Computed values

PET-OMAD-S (machine-learned potential) gives WMo2Al [No. 131] an elastic constant C44 of 110.1 GPa, a Poisson's ratio (Hill average) of 0.262, a longitudinal speed of sound in a polycrystal of 6.086 km/s, a transverse speed of sound in a polycrystal of 3.458 km/s and an elastic Debye temperature of 464.2 K.
MACE-MPA-0 (machine-learned potential) gives BaRhAu2 [R-3m] an elastic constant C44 of 8.03 GPa and a Poisson's ratio (Hill average) of 0.339.
SevenNet-0 (machine-learned potential) gives Pt3Se8 [R-3] an elastic constant C44 of 15.48 GPa, a Poisson's ratio (Hill average) of 0.387, a longitudinal speed of sound in a polycrystal of 2.642 km/s, a transverse speed of sound in a polycrystal of 1.133 km/s and an elastic Debye temperature of 137.9 K.
SevenNet-0 (machine-learned potential) gives KLuO2 [No. 194] an elastic constant C44 of 30.63 GPa, a Poisson's ratio (Hill average) of 0.268, a longitudinal speed of sound in a polycrystal of 4.867 km/s, a transverse speed of sound in a polycrystal of 2.740 km/s and an elastic Debye temperature of 364.3 K.
SevenNet-0 (machine-learned potential) predicts that Sc2TiAlO [No. 123] (remark: doubtful: it relaxed to a cell whose proportions differ from the given one's by over 8%) has an elastic constant C44 of 46.97 GPa, a Poisson's ratio (Hill average) of 0.263, a longitudinal speed of sound in a polycrystal of 6.654 km/s, a transverse speed of sound in a polycrystal of 3.774 km/s and an elastic Debye temperature of 495.9 K.
PBEsol predicts that ZnNiGaAl [No. 99] has an elastic constant C44 of 68.52 GPa, a Drude plasma energy (mean over directions) of 6.681 eV, a Drude plasma energy (in the basal plane) of 7.318 eV, a Drude plasma energy (along c) of 5.179 eV, a resistivity times mean free path, ρλ (mean over directions) of 9.517 10⁻¹⁶ Ω m² and a resistivity times mean free path, ρλ (in the basal plane) of 8.009 10⁻¹⁶ Ω m².
MACE-MPA-0 (machine-learned potential) predicts that YHf2 [No. 166] has an elastic constant C44 of 39.74 GPa, a Poisson's ratio (Hill average) of 0.290, a longitudinal speed of sound in a polycrystal of 3.698 km/s, a transverse speed of sound in a polycrystal of 2.011 km/s and an elastic Debye temperature of 228.3 K.
PBEsol predicts that Cs2CdGeCl6 [Fm-3m] has an elastic constant C44 of 12.17 GPa, a Poisson's ratio (Hill average) of 0.299, a longitudinal speed of sound in a polycrystal of 3.732 km/s, a transverse speed of sound in a polycrystal of 1.998 km/s and an elastic Debye temperature of 217.6 K.
SevenNet-l3i5 (machine-learned potential) gives Al3Sc2Au2Zn [P-4m2] an elastic constant C44 of 14.30 GPa, a Poisson's ratio (Hill average) of 0.409, a longitudinal speed of sound in a polycrystal of 4.081 km/s, a transverse speed of sound in a polycrystal of 1.604 km/s and an elastic Debye temperature of 208.7 K.
SevenNet-l3i5 (machine-learned potential) predicts that YZrInGa [No. 99] has an elastic constant C44 of 33.25 GPa, a Poisson's ratio (Hill average) of 0.366, a longitudinal speed of sound in a polycrystal of 4.129 km/s, a transverse speed of sound in a polycrystal of 1.897 km/s and an elastic Debye temperature of 225.4 K.
PET-OMat-S (machine-learned potential) predicts that HfTaCu [No. 123] has an elastic constant C44 of 80.59 GPa, a Poisson's ratio (Hill average) of 0.342, a longitudinal speed of sound in a polycrystal of 3.981 km/s, a transverse speed of sound in a polycrystal of 1.953 km/s and an elastic Debye temperature of 251.4 K.
MACE-MPA-0 (machine-learned potential) gives VMo3N4 [No. 164] an elastic constant C44 of 182.6 GPa, a Poisson's ratio (Hill average) of 0.299, a longitudinal speed of sound in a polycrystal of 8.832 km/s, a transverse speed of sound in a polycrystal of 4.726 km/s and an elastic Debye temperature of 736.2 K.
SG4 gives In2Al2As3Sb [R3m] an elastic constant C44 of 22.31 GPa, a Poisson's ratio (Hill average) of 0.307, a Vickers hardness (empirical estimate) of 3.827 GPa, a longitudinal speed of sound in a polycrystal of 4.320 km/s, a transverse speed of sound in a polycrystal of 2.278 km/s and an elastic Debye temperature of 253.4 K.
MACE-MPA-0 (machine-learned potential) gives RbLaO2 [P63/mmc] an elastic constant C44 of 19.55 GPa, a Poisson's ratio (Hill average) of 0.275, a longitudinal speed of sound in a polycrystal of 4.476 km/s, a transverse speed of sound in a polycrystal of 2.493 km/s and an elastic Debye temperature of 303.6 K.
LDA predicts that SnGeS3 [R-3] has an elastic constant C44 of 31.13 GPa and a Poisson's ratio (Hill average) of 0.318.
PET-OMAD-S (machine-learned potential) gives Ti2NbC2Si [P63mc] an elastic constant C44 of 160.8 GPa, a Poisson's ratio (Hill average) of 0.239, a longitudinal speed of sound in a polycrystal of 7.998 km/s, a transverse speed of sound in a polycrystal of 4.681 km/s and an elastic Debye temperature of 673.5 K.
PBEsol predicts that Cd4Hg2STe5 [P3m1] has an elastic constant C44 of 11.95 GPa, a Poisson's ratio (Hill average) of 0.356, a longitudinal speed of sound in a polycrystal of 3.077 km/s, a transverse speed of sound in a polycrystal of 1.453 km/s and an elastic Debye temperature of 152.3 K.
PET-OMAD-S (machine-learned potential) predicts that TiIr2Cu [No. 123] has an elastic constant C44 of 133.4 GPa, a Poisson's ratio (Hill average) of 0.289, a longitudinal speed of sound in a polycrystal of 5.086 km/s, a transverse speed of sound in a polycrystal of 2.771 km/s and an elastic Debye temperature of 386.6 K.
MACE-MPA-0 (machine-learned potential) gives Sc2NiIn [P4/mmm] an elastic constant C44 of 49.41 GPa, a Poisson's ratio (Hill average) of 0.286, a longitudinal speed of sound in a polycrystal of 4.830 km/s, a transverse speed of sound in a polycrystal of 2.643 km/s and an elastic Debye temperature of 327.7 K.
PBEsol gives Mg2NiAu [No. 225] an elastic constant C44 of 68.63 GPa and a Poisson's ratio (Hill average) of 0.366.
MACE-MPA-0 (machine-learned potential) gives Ta2Nb3VC6 [No. 156] an elastic constant C44 of 219.7 GPa, a Poisson's ratio (Hill average) of 0.261, a longitudinal speed of sound in a polycrystal of 7.795 km/s, a transverse speed of sound in a polycrystal of 4.436 km/s and an elastic Debye temperature of 660.7 K.
PBEsol predicts that MgHgSnPbP4 [No. 82] has an elastic constant C44 of 34.50 GPa, a highest zone-centre vibration of the computed cell of 362.3 cm⁻¹, an energy of mixing from MgHgSn2P4 and MgHgPb2P4 in the I-4 structure of 0.606 meV/atom, a Poisson's ratio (Hill average) of 0.312, a longitudinal speed of sound in a polycrystal of 4.119 km/s and a transverse speed of sound in a polycrystal of 2.154 km/s.
SevenNet-0+D3(BJ) (machine-learned potential) gives CsNaAg2Te2 [No. 164] an elastic constant C44 of 9.53 GPa, a Poisson's ratio (Hill average) of 0.326, a longitudinal speed of sound in a polycrystal of 2.546 km/s, a transverse speed of sound in a polycrystal of 1.293 km/s and an elastic Debye temperature of 138.9 K.
SevenNet-0 (machine-learned potential) gives Pt2Zn2Si [No. 164] an elastic constant C44 of 36.34 GPa, a Poisson's ratio (Hill average) of 0.421, a longitudinal speed of sound in a polycrystal of 4.042 km/s, a transverse speed of sound in a polycrystal of 1.496 km/s and an elastic Debye temperature of 199.8 K.